Calculated properties

When a neutral Sb vacancy in Ti4SiC2Sb [P-6m2] (32-atom cell) is calculated with r²SCAN, the density of states within about 0.4 eV of the Fermi level is 0.508 states/eV per atom.
When WCo₂Ni [P4/mmm] is calculated with GGA-PBEsol, the density of states within about 0.4 eV of the Fermi level is 0.838 states/eV per atom.
We ran HSE06+D3(BJ) on As replacing Te (As_Te) (site 2 of 3) in ordered HfS₀.₅Te₁.₅ [Pm] (1 in 12) and found that its density of states within about 0.4 eV of the Fermi level is 0.164 states/eV per atom.
When a neutral Pd-on-Bi antisite defect (Pd_Bi) (11-fold site) in Pd₅Bi₂ [P1̄] (28-atom cell) is calculated with GGA-PBEsol, the density of states within about 0.4 eV of the Fermi level is 0.580 states/eV per atom.
We ran optB88-vdW on Hf3NbS8 [P-3m1] and found that its density of states within about 0.4 eV of the Fermi level is 0.219 states/eV per atom.
We ran r²SCAN on Mg₃TiRh₄ [P4/mmm] and found that its density of states within about 0.4 eV of the Fermi level is 0.387 states/eV per atom.
When a neutral Al monovacancy (V_Al) in LaZn₂Al₂ [I4/mmm] (25-atom cell) is calculated with r²SCAN, the density of states within about 0.4 eV of the Fermi level is 0.358 states/eV per atom.
We ran SOGGA on a neutral Pt vacancy (site 2 of 4) in Pt9AuCu2 [P4/mmm] (48-atom cell) and found that its density of states within about 0.4 eV of the Fermi level is 0.983 states/eV per atom.
We ran r²SCAN on Al replacing Cu (Al_Cu) in cubic potassium trifluorocuprate(II) (1 in 7) and found that its density of states within about 0.4 eV of the Fermi level is 0.285 states/eV per atom.
When Mg₄La₃Ag₄ [Immm] is calculated with TASK, the density of states within about 0.4 eV of the Fermi level is 0.720 states/eV per atom.
When Ag₃As₂O₈ [P1̄] is calculated with r²SCAN, the density of states within about 0.4 eV of the Fermi level is 0.316 states/eV per atom.
We ran DFT-LDA on nickel trialuminide [Pnma] and found that its density of states within about 0.4 eV of the Fermi level is 0.289 states/eV per atom.
We ran DFT-LDA on a neutral W monovacancy (V_W) (site 3 of 3) in ordered W₀.₇₅Mo₀.₂₅ [C2/m] (32-atom cell) and found that its density of states within about 0.4 eV of the Fermi level is 0.538 states/eV per atom.
When MoCo₂Cu [I4/mmm] is calculated with HSE, the density of states within about 0.4 eV of the Fermi level is 0.417 states/eV per atom, the shear modulus (Hill average) is 106.4 GPa, the Young's modulus (Hill average) is 281.1 GPa, the Poisson's ratio (Hill average) is 0.321, the longitudinal speed of sound in a polycrystal is 6.348 km/s and the transverse speed of sound in a polycrystal is 3.258 km/s.
When PdPtGe [P6₃mc] is calculated with optPBE-vdW, the density of states within about 0.4 eV of the Fermi level is 0.342 states/eV per atom.
We ran DFT-LDA on Fe₅Co₃ [Im3̄m] and found that its density of states within about 0.4 eV of the Fermi level is 0.861 states/eV per atom, its spin polarisation near the Fermi level is -36.43 %, its largest spin moment on one atom is 2.601 μB, its magnetocrystalline anisotropy (positive for an easy axis) is 0.000 meV/atom, its magnetocrystalline anisotropy per volume (positive for an easy axis) is 0.000 MJ/m³ and its orbital moment of the most magnetic element is 0.057 μB.